Relaxed structures from a DFT study of these cases:
- Si on Ga's site with added H near the interface of Al2O3 on cation-terminated In0.5Ga0.5As(001)
- Si on Ga's site near the interface of Al2O3 on cation-terminated In0.5Ga0.5As(001)

They can include metastable forms and reference structures, such as a clean host or a free molecule. Learned potentials proposed many of the starting structures, and made any amorphous part.

A periodic cell (Al58As48Ga27H3In28O98Si, charge +1, net moment 1 μB), relaxed in r2SCAN:
263
Lattice="11.849 0 0 0 11.7451 0 0.4268 0.5867 31.418" pbc="T T T"
In 6.542 5.629 0.011
In 0.482 0.106 0.055
Ga 9.11 3.133 0.098
O 7.901 10.595 0.134
Ga 2.677 3.303 0.231
In 11.448 6.605 0.268
In 6.154 0.059 0.458
Ga 8.997 9.273 0.85
Ga 2.931 9.162 0.858
As 4.409 4.731 1.507
As 7.676 1.803 1.661
As 10.284 4.706 1.659
As 7.563 7.458 1.744
As 1.712 1.656 1.822
As 1.573 7.456 1.828
As 10.582 10.767 1.881
As 4.451 10.62 2.007
In 0.083 3.211 3.107
In 5.952 3.265 3.067
Ga 9.058 0.353 3.212
Ga 3.139 6.072 3.177
Ga 8.915 6.065 3.238
In 6.033 8.954 3.276
In 0.116 9.106 3.313
Ga 3.04 0.342 3.391
As 1.73 4.621 4.626
As 7.683 10.523 4.616
As 4.5 1.792 4.715
As 10.353 1.819 4.702
As 7.555 4.616 4.69
As 4.372 7.579 4.724
As 10.334 7.56 4.675
As 1.724 10.536 4.792
In 6.09 0.238 6.106
In 0.139 6.111 6.101
Ga 8.998 9.059 6.127
In 0.085 0.302 6.158
Ga 3.079 3.21 6.152
Ga 8.96 3.2 6.157
In 6.013 6.127 6.159
Ga 3.072 9.068 6.215
As 1.722 1.742 7.634
As 7.632 1.716 7.641
As 10.372 4.64 7.585
As 4.428 4.662 7.643
As 1.698 7.581 7.632
As 7.626 7.605 7.618
As 4.488 10.542 7.612
As 10.346 10.54 7.612
Ga 9.006 6.091 9.02
Ga 3.123 0.267 9.051
Ga 8.999 0.25 9.091
In 6.035 3.195 9.098
In 11.948 3.192 9.099
Ga 3.069 6.125 9.084
In 6.038 9.069 9.106
In 11.936 9.061 9.066
As 10.37 7.509 10.498
As 1.738 10.536 10.479
As 4.454 1.731 10.582
As 10.357 1.711 10.595
As 1.691 4.69 10.559
As 7.65 4.672 10.564
As 4.45 7.564 10.564
As 7.647 10.532 10.584
Ga 8.977 8.934 11.92
Ga 3.038 9.037 11.946
In 0.2 0.269 11.98
Ga 3.059 3.228 11.988
Ga 9.043 3.246 12.039
In 6.08 0.282 12.054
In 6.075 6.142 12.066
In 11.974 6.146 12.07
As 10.669 10.133 13.177
As 4.389 10.521 13.362
As 1.669 1.834 13.484
As 4.434 4.663 13.481
As 1.728 7.623 13.542
As 7.602 1.879 13.574
As 10.372 4.688 13.564
As 7.672 7.604 13.573
H 9.666 11.376 14.223
Ga 3.077 0.293 14.751
Ga 3.1 6.129 14.925
In 6.013 9.179 14.868
Si 8.825 0.574 15.131
In 5.916 3.254 15.078
In 11.943 3.253 15.088
Ga 9.015 6.1 15.083
In 11.881 8.888 15.11
As 1.581 10.732 16.19
As 7.452 10.856 16.344
As 4.48 1.481 16.361
As 4.508 7.629 16.378
As 1.784 4.737 16.487
As 10.329 1.695 16.579
As 7.616 4.607 16.556
As 10.374 7.447 16.724
Ga 2.897 9.111 17.412
Ga 8.8 9.181 17.519
Ga 3.056 2.934 17.645
In 6.402 6.523 17.814
In 0.455 0.464 18.062
Ga 8.824 2.946 18.08
O 1.529 8.046 18.143
In 6.058 0.48 18.349
In 0.552 6.207 18.338
O 7.37 8.263 18.358
O 1.588 2.155 18.579
O 7.851 1.555 18.946
O 4.335 3.363 18.941
H 9.61 3.825 19.082
O 2.804 10.073 19.088
O 8.759 10.234 19.124
O 3.355 6.047 19.509
O 4.298 0.747 19.613
Al 1.358 9.013 19.595
O 5.734 10.322 19.671
O 0.732 4.647 19.779
Al 4.578 4.872 19.786
O 6.064 5.879 19.788
Al 7.229 9.361 19.766
O 11.508 9.373 19.825
O 11.671 11.803 19.979
Al 1.148 2.976 20.084
Al 10.206 10.686 20.148
Al 4.034 10.827 20.158
O 11.825 6.993 20.467
Al 4.372 2.283 20.601
Al 8.025 1.504 20.774
O 11.461 2.535 20.822
O 6.278 2.227 20.904
O 2.291 8.351 20.942
Al 3.11 6.837 21.005
O 9.586 0.52 21.131
O 2.606 2.956 21.088
O 7.208 8.248 21.181
Al 0.47 5.542 21.266
Al 11.023 8.369 21.334
O 4.76 4.055 21.372
Al 6.214 6.748 21.368
O 9.604 9.562 21.402
O 8.573 3.125 21.516
Al 11.431 0.894 21.675
O 3.211 10.639 21.804
Al 6.717 3.714 21.924
O 7.352 11.944 21.923
Al 10.302 3.319 21.958
O 2.137 5.685 21.998
O 4.566 6.949 21.985
O 4.312 1.22 22.184
O 10.969 4.939 22.244
O 1.269 0.948 22.395
Al 3.078 4.104 22.443
O 6.936 5.464 22.359
O 9.919 7.416 22.462
Al 8.515 8.576 22.491
O 0.359 9.079 22.513
Al 2.177 9.266 22.473
Al 5.992 1.102 22.625
Al 8.99 11.515 22.822
Al 2.886 12.115 22.836
O 10.875 11.457 23.04
O 11.027 2.319 23.239
O 6.524 2.712 23.368
Al 10.285 6.064 23.507
O 1.62 3.765 23.608
O 2.901 8.113 23.633
O 4.179 4.759 23.701
O 8.57 9.982 23.668
Al 1.074 2.075 23.809
Al 3.83 6.572 23.82
O 7.63 7.704 23.819
Al 11.825 10.239 23.82
O 8.843 1.192 23.953
Al 7.261 6.014 24.057
O 1.815 10.351 24.066
O 8.955 5.194 24.238
O 6.182 0.47 24.381
O 2.813 1.297 24.371
O 11.776 6.38 24.437
Al 7.336 1.794 24.617
Al 1.202 5.126 24.735
O 5.325 6.829 24.715
Al 10.328 1.684 24.904
Al 8.197 8.948 25.095
Al 2.425 8.995 25.099
O 12.108 1.461 25.238
Al 5.059 4.614 25.241
O 6.813 4.782 25.247
O 11.04 9.56 25.235
O 2.654 5.957 25.252
O 6.379 9.549 25.387
O 9.496 7.564 25.544
Al 8.554 4.149 25.707
Al 11.428 7.779 25.709
O 10.257 3.366 25.774
Al 3.713 1.448 25.896
Al 5.422 8.166 25.894
Al 6.096 11.224 25.856
O 4.656 3.003 25.967
O 7.847 2.529 26.081
O 1.268 8.323 26.214
O 3.753 8.757 26.213
O 9.765 0.499 26.267
O 1.059 4.307 26.308
O 4.587 11.786 26.544
O 8.612 9.699 26.694
Al 10.303 10.508 26.702
Al 0.758 1.048 26.846
O 4.558 5.346 26.892
Al 2.645 5.103 27.024
O 11.162 6.566 27.048
O 2.413 1.482 27.132
Al 11.439 3.666 27.088
Al 9.397 6.65 27.051
O 6.597 7.467 27.074
O 12.113 11.173 27.059
O 6.964 12.051 27.203
O 8.745 5.039 27.255
Al 8.478 1.272 27.369
Al 2.622 8.093 27.596
Al 4.884 3.652 27.74
O 11.566 2.07 27.869
O 1.94 6.451 27.981
Al 7.648 8.832 28.033
Al 5.625 6.324 28.118
O 3.13 3.804 28.209
O 10.838 9.446 28.209
Al 12.129 6.202 28.446
O 4.19 7.55 28.398
O 6.069 9.706 28.431
Al 5.436 12.089 28.361
O 4.937 2.079 28.47
O 8.833 2.657 28.544
O 6.292 4.605 28.473
O 8.882 7.46 28.462
Al 12.228 10.411 28.618
Al 8.038 4.212 28.721
O 11.769 4.492 28.686
O 1.977 9.519 28.687
Al 3.104 1.945 28.764
O 9.254 12.038 28.812
Al 10.568 1.413 29.226
O 3.731 11.894 29.154
Al 5.21 8.557 29.425
Al 10.008 8.468 29.459
O 8.449 9.492 29.524
O 6.207 7.108 29.737
O 11.449 7.178 29.678
O 11.765 11.77 29.716
Al 3.039 10.463 29.765
Al 8.098 11.152 29.792
O 6.539 12.015 29.835
O 1.739 2.128 29.92
Al 0.653 3.533 30.02
O 8.344 4.744 30.435
O 10.908 2.674 30.571
O 4.195 9.368 30.583
H 4.149 3.25 30.68
O 1.505 4.646 31.07
O 10.475 8.807 31.179
O 2.151 10.766 31.251

A periodic cell (Al58As48Ga27H3In28O98Si, charge +1, net moment 1 μB), relaxed in r2SCAN:
263
Lattice="11.849 0 0 0 11.7451 0 0.4268 0.5867 31.418" pbc="T T T"
In 6.535 5.621 0.014
In 0.471 0.109 0.052
Ga 9.104 3.129 0.102
O 7.881 10.585 0.134
Ga 2.666 3.305 0.238
In 11.44 6.591 0.269
In 6.136 0.051 0.455
Ga 8.979 9.265 0.848
Ga 2.916 9.16 0.854
As 4.39 4.734 1.512
As 7.654 1.799 1.654
As 10.265 4.704 1.664
As 7.54 7.457 1.745
As 1.687 1.658 1.824
As 1.555 7.457 1.825
As 10.555 10.771 1.879
As 4.429 10.62 2.007
In 0.054 3.206 3.114
In 5.926 3.253 3.064
Ga 9.022 0.349 3.214
Ga 3.109 6.07 3.181
Ga 8.886 6.061 3.239
In 6.002 8.947 3.276
In 0.084 9.101 3.304
Ga 3.009 0.335 3.389
As 1.695 4.622 4.631
As 7.639 10.521 4.622
As 4.465 1.786 4.713
As 10.309 1.823 4.704
As 7.522 4.61 4.685
As 4.336 7.579 4.727
As 10.301 7.558 4.67
As 1.686 10.531 4.785
In 6.031 0.223 6.119
In 11.882 0.291 6.143
Ga 3.042 3.202 6.148
In 0.098 6.111 6.104
Ga 8.957 9.05 6.122
Ga 8.92 3.206 6.167
In 5.973 6.113 6.152
Ga 3.023 9.062 6.215
As 1.662 1.736 7.611
As 7.587 1.706 7.632
As 4.383 4.658 7.641
As 10.324 4.661 7.6
As 1.651 7.58 7.641
As 7.582 7.592 7.609
As 4.407 10.541 7.631
As 10.306 10.524 7.603
Ga 8.951 0.232 9.071
Ga 3.01 0.259 9.065
In 5.99 3.185 9.087
In 11.915 3.199 9.08
Ga 3.021 6.119 9.088
Ga 8.962 6.117 9.051
In 5.97 9.038 9.08
In 11.887 9.058 9.078
As 4.354 1.741 10.54
As 10.332 1.696 10.547
As 1.63 10.537 10.547
As 7.578 10.505 10.535
As 1.639 4.69 10.565
As 7.61 4.656 10.555
As 10.323 7.547 10.55
As 4.392 7.554 10.571
In 5.952 0.24 11.941
Ga 3 3.223 11.994
Ga 9.007 3.193 11.99
Ga 2.971 9.021 11.96
Ga 8.896 8.968 11.95
In 11.92 0.27 12.058
In 6.023 6.111 12.052
In 11.909 6.12 12.087
As 7.558 1.735 13.415
As 10.249 10.428 13.416
As 4.355 10.485 13.36
As 1.633 1.819 13.504
As 4.405 4.633 13.488
As 10.342 4.609 13.566
As 1.632 7.643 13.553
As 7.629 7.557 13.555
Si 8.813 11.873 14.63
Ga 3.049 12.008 14.751
Ga 3.087 6.162 14.93
In 6 9.144 14.862
In 5.948 3.157 15.02
In 12.007 3.308 15.135
Ga 9.007 6.066 15.056
In 11.762 8.98 15.083
H 9.814 0.958 15.488
As 1.55 10.723 16.199
As 7.508 10.793 16.247
As 4.491 1.44 16.35
As 4.506 7.626 16.379
As 7.599 4.565 16.506
As 1.859 4.758 16.511
As 10.377 7.411 16.697
As 10.639 1.972 16.941
Ga 2.887 9.103 17.396
Ga 8.81 9.138 17.496
Ga 3.128 2.936 17.659
In 6.409 6.495 17.793
Ga 8.789 3.018 18.141
O 1.544 8.033 18.146
In 0.579 0.457 18.156
In 6.086 0.488 18.332
In 0.567 6.197 18.335
O 7.375 8.238 18.344
O 1.729 2.14 18.648
O 7.868 1.545 18.941
O 4.41 3.361 18.946
O 2.804 10.084 19.073
O 8.777 10.214 19.097
H 9.342 3.999 19.206
O 3.393 6.037 19.514
O 4.331 0.75 19.613
Al 1.363 9.005 19.591
O 5.758 10.326 19.625
Al 7.247 9.35 19.741
O 0.766 4.642 19.784
Al 4.622 4.87 19.797
O 6.102 5.881 19.782
O 11.501 9.343 19.789
O 11.746 11.747 20.05
Al 1.198 2.979 20.105
Al 10.228 10.676 20.137
Al 4.051 10.83 20.14
O 11.853 6.988 20.467
Al 4.411 2.281 20.609
Al 8.05 1.493 20.774
O 11.496 2.522 20.812
O 6.31 2.219 20.91
O 2.317 8.352 20.931
Al 3.14 6.838 21.001
O 9.613 0.512 21.111
O 2.651 2.966 21.112
O 7.227 8.255 21.17
Al 0.503 5.54 21.268
Al 11.036 8.362 21.321
O 4.806 4.055 21.381
Al 6.245 6.748 21.363
O 9.623 9.565 21.398
O 8.603 3.107 21.528
Al 11.465 0.882 21.682
O 3.235 10.641 21.793
Al 10.335 3.309 21.949
Al 6.746 3.709 21.927
O 7.379 11.934 21.923
O 2.168 5.69 22.003
O 4.596 6.953 21.982
O 4.344 1.214 22.187
O 10.998 4.933 22.237
O 1.3 0.953 22.403
O 6.971 5.464 22.353
Al 3.109 4.11 22.456
O 9.933 7.411 22.451
Al 8.531 8.578 22.485
O 0.377 9.084 22.493
Al 2.198 9.27 22.461
Al 6.023 1.097 22.628
Al 9.015 11.51 22.817
Al 2.914 12.116 22.836
O 10.893 11.459 23.046
O 11.056 2.315 23.235
O 6.551 2.709 23.372
Al 10.309 6.058 23.494
O 1.643 3.77 23.614
O 2.918 8.116 23.625
O 4.206 4.767 23.706
O 8.589 9.978 23.665
Al 1.103 2.077 23.814
Al 3.847 6.577 23.817
O 7.642 7.704 23.81
Al 11.843 10.235 23.813
O 8.867 1.189 23.95
Al 7.299 6.009 24.048
O 1.831 10.35 24.056
O 8.983 5.191 24.234
O 6.208 0.467 24.383
O 2.84 1.301 24.373
O 11.792 6.382 24.432
Al 7.362 1.79 24.619
Al 1.218 5.13 24.736
O 5.332 6.829 24.728
Al 10.351 1.681 24.898
Al 8.208 8.947 25.091
Al 2.44 8.996 25.093
O 12.13 1.464 25.24
Al 5.082 4.64 25.248
O 6.838 4.792 25.247
O 11.056 9.558 25.229
O 2.669 5.961 25.252
O 6.391 9.549 25.388
O 9.504 7.565 25.542
Al 8.575 4.149 25.705
Al 11.44 7.78 25.705
O 10.275 3.364 25.769
Al 3.731 1.462 25.9
Al 5.432 8.169 25.899
Al 6.11 11.226 25.858
O 4.671 3.02 25.97
O 7.865 2.531 26.082
O 1.281 8.325 26.207
O 3.764 8.768 26.211
O 9.78 0.5 26.267
O 1.072 4.314 26.311
O 4.603 11.797 26.546
O 8.625 9.701 26.69
Al 10.317 10.508 26.697
Al 0.771 1.052 26.85
O 4.571 5.358 26.901
Al 2.658 5.111 27.026
O 11.174 6.572 27.045
Al 9.409 6.652 27.05
O 2.427 1.493 27.133
Al 11.451 3.67 27.086
O 6.609 7.472 27.078
O 12.126 11.176 27.058
O 6.976 12.055 27.205
O 8.766 5.038 27.254
Al 8.492 1.271 27.367
Al 2.631 8.102 27.593
Al 4.895 3.661 27.742
O 11.577 2.075 27.869
O 1.95 6.459 27.982
Al 7.66 8.835 28.03
Al 5.636 6.33 28.123
O 3.142 3.815 28.213
O 10.847 9.449 28.208
Al 12.139 6.208 28.445
O 4.199 7.561 28.395
O 6.081 9.709 28.435
Al 5.44 12.1 28.358
O 4.945 2.088 28.472
O 8.858 2.658 28.544
O 6.309 4.609 28.47
O 8.891 7.461 28.461
Al 12.234 10.418 28.619
Al 8.054 4.212 28.719
O 11.774 4.498 28.684
O 1.984 9.527 28.683
Al 3.111 1.957 28.768
O 9.255 12.04 28.815
Al 10.56 1.428 29.22
O 3.736 11.903 29.154
Al 5.217 8.564 29.428
Al 10.015 8.471 29.458
O 8.459 9.495 29.519
O 6.208 7.11 29.743
O 11.459 7.184 29.676
O 11.762 11.778 29.713
Al 3.043 10.473 29.762
Al 8.094 11.152 29.789
O 6.539 12.022 29.831
O 1.742 2.136 29.92
Al 0.651 3.537 30.02
O 8.344 4.741 30.437
O 10.907 2.679 30.574
O 4.196 9.375 30.583
H 4.139 3.244 30.693
O 1.497 4.653 31.072
O 10.465 8.796 31.185
O 2.144 10.77 31.244

A periodic cell (Al58As48Ga27H3In28O98Si, charge +2), relaxed in r2SCAN:
263
Lattice="11.849 0 0 0 11.7451 0 0.4268 0.5867 31.418" pbc="T T T"
In 0.477 0.111 0.049
In 6.54 5.627 0.008
Ga 9.108 3.133 0.098
O 7.895 10.595 0.133
Ga 2.668 3.309 0.23
In 11.445 6.602 0.266
In 6.147 0.057 0.455
Ga 8.991 9.274 0.847
Ga 2.925 9.163 0.853
As 4.399 4.737 1.512
As 7.667 1.804 1.66
As 10.276 4.709 1.661
As 7.552 7.462 1.742
As 1.701 1.661 1.822
As 1.565 7.459 1.829
As 10.568 10.778 1.884
As 4.441 10.622 2.006
In 0.073 3.216 3.104
In 5.942 3.263 3.061
Ga 9.039 0.359 3.217
Ga 3.127 6.077 3.179
Ga 8.902 6.067 3.232
In 6.018 8.953 3.27
In 0.102 9.11 3.302
Ga 3.027 0.343 3.384
As 1.714 4.626 4.632
As 7.656 10.526 4.624
As 4.485 1.794 4.712
As 10.336 1.835 4.707
As 7.542 4.619 4.687
As 4.356 7.586 4.731
As 10.318 7.565 4.669
As 1.709 10.538 4.787
In 6.052 0.232 6.111
In 11.913 0.304 6.139
Ga 3.068 3.21 6.144
In 0.121 6.123 6.095
In 5.997 6.124 6.15
Ga 8.979 9.058 6.116
Ga 8.946 3.221 6.163
Ga 3.047 9.072 6.213
As 1.7 1.741 7.62
As 7.615 1.713 7.627
As 4.408 4.667 7.642
As 10.349 4.681 7.606
As 1.676 7.586 7.642
As 7.607 7.603 7.616
As 10.333 10.533 7.598
As 4.434 10.551 7.636
Ga 8.981 0.242 9.055
Ga 3.05 0.265 9.075
In 6.024 3.194 9.072
In 11.949 3.215 9.066
Ga 3.048 6.127 9.082
Ga 8.987 6.136 9.057
In 5.994 9.046 9.08
In 11.915 9.071 9.066
As 10.362 1.708 10.534
As 7.615 10.518 10.538
As 4.408 1.754 10.555
As 1.671 4.696 10.565
As 7.636 4.662 10.559
As 4.418 7.561 10.576
As 10.354 7.574 10.565
As 1.659 10.54 10.551
In 6.005 0.243 11.955
In 11.961 0.301 12.033
Ga 3.043 3.238 11.989
Ga 9.062 3.215 11.97
In 6.048 6.115 12.046
Ga 2.998 9.027 11.96
Ga 8.907 8.98 11.959
In 11.945 6.134 12.076
As 4.393 10.489 13.36
As 1.685 1.819 13.492
As 7.632 1.769 13.475
As 4.432 4.644 13.499
As 10.295 10.473 13.456
As 10.37 4.626 13.56
As 7.66 7.551 13.562
As 1.654 7.652 13.558
Si 8.716 11.772 14.593
Ga 3.084 12.002 14.747
Ga 3.089 6.155 14.933
In 6 9.101 14.852
In 5.947 3.173 15.059
In 12.033 3.291 15.087
Ga 9.033 6.063 15.066
In 11.785 8.958 15.112
H 9.95 0.842 15.726
As 1.588 10.709 16.187
As 7.504 10.787 16.272
As 4.491 1.445 16.368
As 4.512 7.604 16.402
As 7.626 4.562 16.527
As 1.838 4.747 16.509
As 10.384 7.403 16.716
As 10.607 1.817 16.789
Ga 2.899 9.092 17.415
Ga 8.816 9.118 17.517
Ga 3.1 2.937 17.666
In 6.422 6.483 17.817
Ga 8.804 2.934 18.078
O 1.536 8.033 18.141
In 0.628 0.395 18.168
O 7.36 8.247 18.349
In 6.033 0.528 18.387
In 0.589 6.189 18.356
O 1.656 2.16 18.619
O 7.857 1.527 18.929
O 4.382 3.36 18.946
H 9.585 3.822 19.079
O 2.779 10.089 19.077
O 8.762 10.226 19.085
O 3.363 6.034 19.514
O 4.265 0.757 19.622
Al 1.344 8.988 19.599
O 5.741 10.355 19.622
Al 7.23 9.365 19.748
O 0.741 4.643 19.795
Al 4.596 4.868 19.803
O 6.08 5.874 19.789
O 11.487 9.355 19.782
O 11.722 11.767 20.036
Al 1.169 2.978 20.111
Al 10.211 10.687 20.138
Al 4.021 10.832 20.154
O 11.857 7.001 20.463
Al 4.381 2.283 20.629
Al 8.035 1.495 20.775
O 11.471 2.526 20.814
O 6.289 2.215 20.886
O 2.312 8.353 20.931
Al 3.122 6.834 21.009
O 9.595 0.513 21.107
O 2.627 2.965 21.109
O 7.203 8.261 21.166
Al 0.48 5.547 21.28
Al 11.019 8.368 21.321
O 4.783 4.048 21.383
Al 6.228 6.75 21.372
O 9.599 9.56 21.38
O 8.583 3.118 21.5
Al 11.445 0.894 21.694
O 3.219 10.638 21.798
Al 6.726 3.708 21.92
O 7.361 11.934 21.915
Al 10.312 3.317 21.953
O 2.148 5.688 22.004
O 4.579 6.946 21.982
O 4.327 1.207 22.193
O 10.972 4.941 22.24
O 1.285 0.954 22.403
O 6.949 5.46 22.353
O 9.922 7.416 22.445
Al 3.084 4.11 22.464
Al 8.516 8.578 22.482
O 0.364 9.09 22.485
Al 2.185 9.265 22.465
Al 6.005 1.083 22.639
Al 8.998 11.512 22.821
Al 2.894 12.107 22.85
O 10.876 11.454 23.036
O 11.036 2.311 23.229
O 6.538 2.699 23.358
Al 10.285 6.07 23.506
O 1.623 3.771 23.614
O 2.905 8.113 23.626
O 4.19 4.762 23.709
O 8.578 9.978 23.659
Al 1.092 2.077 23.819
Al 3.835 6.575 23.833
O 7.633 7.703 23.803
Al 11.831 10.237 23.812
O 8.851 1.193 23.944
Al 7.265 6.013 24.055
O 1.823 10.353 24.051
O 8.959 5.193 24.233
O 6.198 0.463 24.386
O 2.824 1.301 24.378
O 11.78 6.386 24.429
Al 7.347 1.792 24.62
Al 1.203 5.134 24.741
O 5.335 6.834 24.716
Al 10.334 1.684 24.903
Al 8.201 8.946 25.089
Al 2.432 8.998 25.095
O 12.113 1.461 25.238
Al 5.068 4.613 25.249
O 6.819 4.779 25.243
O 11.046 9.559 25.225
O 2.657 5.963 25.252
O 6.386 9.548 25.384
O 9.498 7.561 25.533
Al 8.561 4.15 25.704
Al 11.433 7.783 25.706
O 10.265 3.368 25.766
Al 3.719 1.451 25.906
Al 5.428 8.168 25.898
Al 6.103 11.221 25.864
O 4.664 3.003 25.972
O 7.856 2.53 26.08
O 1.273 8.328 26.207
O 3.758 8.763 26.207
O 9.767 0.5 26.262
O 1.062 4.313 26.312
O 4.592 11.787 26.547
O 8.618 9.698 26.687
Al 10.307 10.51 26.698
Al 0.759 1.051 26.849
O 4.562 5.349 26.893
Al 2.65 5.107 27.029
O 11.166 6.572 27.043
Al 9.4 6.652 27.046
O 2.415 1.486 27.136
Al 11.439 3.672 27.088
O 6.604 7.467 27.073
O 12.114 11.176 27.056
O 6.968 12.054 27.206
O 8.754 5.039 27.252
Al 8.483 1.272 27.369
Al 2.626 8.099 27.593
Al 4.888 3.655 27.746
O 11.567 2.075 27.868
O 1.943 6.457 27.981
Al 7.654 8.833 28.031
Al 5.63 6.326 28.119
O 3.134 3.81 28.214
O 10.84 9.449 28.206
Al 12.131 6.209 28.444
O 4.195 7.556 28.391
O 6.074 9.707 28.429
Al 5.435 12.094 28.363
O 4.938 2.083 28.476
O 8.847 2.658 28.545
O 6.3 4.607 28.471
O 8.886 7.461 28.459
Al 12.227 10.416 28.617
Al 8.046 4.212 28.719
O 11.767 4.499 28.685
O 1.977 9.525 28.683
Al 3.105 1.951 28.769
O 9.254 12.038 28.81
Al 10.558 1.425 29.222
O 3.73 11.899 29.157
Al 5.212 8.561 29.424
Al 10.01 8.471 29.458
O 8.452 9.493 29.522
O 6.206 7.11 29.739
O 11.452 7.183 29.677
O 11.761 11.778 29.713
Al 3.037 10.468 29.763
Al 8.096 11.152 29.789
O 6.538 12.017 29.835
O 1.74 2.138 29.925
Al 0.649 3.539 30.02
O 8.343 4.743 30.437
O 10.905 2.679 30.574
O 4.193 9.371 30.582
H 4.148 3.259 30.688
O 1.496 4.654 31.073
O 10.472 8.806 31.183
O 2.145 10.768 31.249
